Ti4Ta2WMo2 (P-1) by DFT (r2SCAN) → computed energy band gap 0.0 eV
Li3SrCrN3 (R-3) by r2SCAN shifted to the HSE06 gap → refractive index perpendicular to the c axis at 589 nm 2.95, refractive index for 589 nm light polarised parallel to the c-axis 5.00
MnRh5S (P4/mmm) by DFT (r2SCAN) → Mn-3d N(EF) per eV per Mn atom 0.51, Rh-4d N(EF) per eV per Rh atom 0.86, S-3p N(EF) per eV per S atom 0.16
tetragonal Ga₆HfZr (No. 123) by DFT (r2SCAN) → Hf-5d N(EF) per eV per Hf atom 0.50, Zr-4d N(EF) per eV per Zr atom 0.58, Ga-4s N(EF) per eV per Ga atom 0.11, Ga-4p N(EF) per eV per Ga atom 0.21
ZnIn4 (I4/m) by DFT (r2SCAN) → ρλ along the worst axis 7.73 ×10⁻¹⁶ Ω m²
tetragonal Ag₃MgSb₄Sr₂ (No. 115) by r2SCAN+rVV10 → average volume per atom 26 A^3/atom
orthorhombic Pd₃Te₂ (No. 63) by DFT (r2SCAN) → R at λ = 450 nm 43 %, R at λ = 550 nm 57 %, R at λ = 633 nm 66 %, R at λ = 650 nm 67 %
tetragonal As₂NiZr (No. 129) by DFT (r2SCAN) → Im ε_inter at ħω = 3 eV 12, Im ε_inter at ħω = 5 eV 9.3